At the harmonic transition-state theory on optB88-vdW//rev-vdW-DF2 level, adsorbed CoH(PF3)4 splitting into adsorbed CoH(PF3)3 and adsorbed PF3 on the Si-terminated (111) facet of CoSi2, precovered with 4.0 CH3 nm⁻² (A = 1.49 nm²) (remark: the same calculation in rev-vdW-DF2 missed its lab check on clean surfaces' barriers; the barrier may be too high, as the path starts above the reactants' lowest state; the layer rearranges into a higher form than its reference, and a lower one may exist; may be too fast, as any rise to the separated fragments isn't counted) shows a log10 of the forward rate constant in s⁻¹ (200 °C) of -4.8, a log10 of the forward rate constant in s⁻¹ (300 °C) of -1.6, a log10 of the forward rate constant in s⁻¹ (400 °C) of 0.7 and a log10 of the reaction probability per collision from the gas (300 °C, if the layer doesn't block it) of -12.3. According to r2SCAN+rVV10, rock salt GaN with Ca on 25% of the cation sites and Nb on 12.5% of the cation sites (stress-free, one quasi-random Ga30Ca12Nb6N48 cell) (remark: not checked against measurements) has a lattice constant a of 4.522 Å. At the rev-vdW-DF2 level, the surface reaction *HCl → *Cl + *H on the Rh(211) surface already carrying 5.6 chlorine atoms per nm² (A = 1.07 nm²) (remark: this method missed its lab check on clean surfaces' barriers; any barrier to entering the layer is left out) shows an energy of the transition state relative to the gas-phase reactant of -0.43 eV. At the rev-vdW-DF2 level, an ordered monolayer of the thiol C6H6S (R-SH → RS* + ½ H2, R = phenyl) on bare Al(111) (4.15 molecules per nm², 2 per cell) (remark: this kind of calculation missed its lab check) shows a monolayer thickness (from the uncoated surface's top atom to the molecules', not counting H) of 5.7 Å. According to HSE06-D3(BJ)//r2SCAN+rVV10, the reaction O-SnMe(NMe2)2* + H2O → O-SnMe(NMe2)(OH)* + HNMe2 (co-reactant's ligand exchange; following O-H* + SnMe(NMe2)3 → O-SnMe(NMe2)2* + HNMe2; the grafted Sn is bonded to one O and one OH of the surface) on hydroxylated β-Ga2O3(010) surface (5.8 terminal OH nm⁻², 5.8 bridging OH nm⁻²) (surface supercell of 1.37 nm²) (remark: r2SCAN+rVV10 missed its lab check on barriers; a higher saddle may lie on the way; the barrier may be largely the molecule's release from another site) has an activation barrier (from the adsorbed state) of 0.82 eV, a transition-state energy (relative to the separated reactants) of 0.08 eV and a reverse barrier (from the adsorbed products) of 0.61 eV. According to transition-state theory on RPBE with PBEsol's prefactor, the isolated Au adatom on Hf(0001) at an A step (square microfacet) (remark: the same calculation in r2SCAN+rVV10 missed its lab check on barriers; the slab's magnetism may be an artefact) has a rate per path of hopping on the terrace (25 °C) of 1.2e+08 s⁻¹, a rate per path of hopping on the terrace (100 °C) of 8.1e+08 s⁻¹, a rate per path of hopping on the terrace (250 °C) of 6.9e+09 s⁻¹ and a rate per path of hopping on the terrace (400 °C) of 2.3e+10 s⁻¹. According to TASK, interstitial oxygen near the interface of an Al2O3 layer on As-terminated In0.5Ga0.5As(001) (0.4 Å into the In0.5Ga0.5As from interface 1, the upper As-terminated (001) face of In0.5Ga0.5As against Al2O3, bonded to 3 Al at charge 0, bonded to 3 Al at charge -2) (remark: one site in one model; one charge is only metastable; the defect moves or rebonds away from this site; its depth differs with its charge; the same calculation in HSE06 missed its lab check) has a transition level above valence band of In0.5Ga0.5As (0/-1) of -1.27 eV. At the PBEsol on HSE06 geometries level, S on Ge's site next to interstitial O in diamond-cubic Ge (Fd-3m) (at the measured lattice, charge +1, spin 1/2, about C1 symmetry, nucleus: Ge with 4 Ge at 2.44 to 2.45 Å, 6.11 Å from the atom with the most spin) (remark: the isotropic part lacks core polarization) shows an isotropic ⁷³Ge hyperfine coupling a of -17.5 MHz and an axial ⁷³Ge hyperfine coupling b (A∥ = a + 2b) of -0.70 MHz. At the LAK on r2SCAN geometries level, a Ga atom (bonded to 4 O at 1.85 to 1.89 Å) in amorphous InGaO_x (In/Ga = 1/2) (no defects, quench #5) (remark: such values missed their lab check; a learned potential made the glass) shows a quadrupole coupling C_Q of ⁷¹Ga of 12.4 MHz. According to r2SCAN on HSE06 geometries, a complex of a substitutional C impurity at the N site and a substitutional S impurity at the N site (C_{N}–S_{N}) in 2H-AlN (charge +1, spin 1/2, about Cs symmetry, nucleus: Al with 3 N at 1.85 to 1.86 Å and 1 S at 2.21 Å, 3.15 Å from the atom with the most spin) (remark: the isotropic part lacks core polarization) has an isotropic ²⁷Al hyperfine coupling a of 6.25 MHz and an axial ²⁷Al hyperfine coupling b (A∥ = a + 2b) of 0.58 MHz. At the DFT (PBEsol) level, a lone Nb ad-atom on W(211) shows a distance to the nearest W atom (at its lowest site) of 2.52 Å, a height above the clean surface's outermost atom (at its lowest site) of 1.20 Å, a Bader charge (at its lowest site) of 0.36 e and a magnitude of its Hirshfeld spin moment (at its lowest site) of 0.00 μB. According to LC-ωPBE-D3(BJ)/SMD//B3LYP-D4, the aqueous cleavage of the Zn-O bond of Zn(OH)(H2O)2-OZn(OH)(H2O)2 (a cluster model of an oxide of In, Ga, Zn or Sn, such as IGZO or ITO) by H2PO4⁻ (3 further explicit waters, etchant at 1 mol/L, a path on which the metal first binds the new group) (remark: this method missed its lab check; the change with temperature is unreliable; the metal has fewer neighbors than in many solids, so may react far more easily than its film; the metal may hold too few waters; ωB97M-V's barriers on metals are below measured ones; forms with a further bridge, which can be much lower, were left out) has a log10 of the Eyring rate per bond in s⁻¹ (80 °C, 1 mol/L of etchant) of 10.0 and a log10 of the Eyring rate per bond in s⁻¹ (160 °C, 1 mol/L of etchant) of 10.5. According to r2SCAN-D4//ωB97X-D3(BJ), the reactant complex of the gas-phase protolysis MoOCl4 + CH3C(O)OH → MoO(CH3C(O)O)Cl3 + HCl (multiplicity: singlet) (remark: not checked against measurements) has an enthalpy at 298 K relative to the separated reactants of -70.0 kJ/mol. According to RPBE//rev-vdW-DF2, the reaction [CH3][N]1[SiH]2[N]([CH3])[C]12[CH3]* → [CH3][N]1[Si]2[N]([CH3])[C]12[CH3]* + H* on Ni/Si-terminated NiSi(010) (axes b < a < c) (remark: not checked against measurements; a pose with a barely broken bond is lower) has a reaction energy (each species adsorbed separately) of -0.72 eV. At the B3LYP-D4/C-PCM level, the second transition state of Ta-O bond breaking during aqueous etching of Ta2O5 with H3PO4 (modeled by the TaO(OH)2-OTaO(OH)2 cluster) (no further explicit waters, etchant at 1 mol/L, a path on which the metal first binds the new group; at this point: Ta-O forms) shows a Ta-O distance (bond to the leaving group) of 1.959 Å, a magnitude of the imaginary frequency of 89 cm-1, a Ta-O distance (forming bond) of 2.994 Å and an angle between the forming bond and the bond to the leaving group of 83 degrees. According to binary-encounter-Bethe (BEB) theory on G0W0 levels//ωB97X-D3(BJ), gaseous SiH2ClBr (name: bromochlorosilane) (remark: this method missed its lab check) has a peak total electron-impact ionization cross section of 11.4 Å².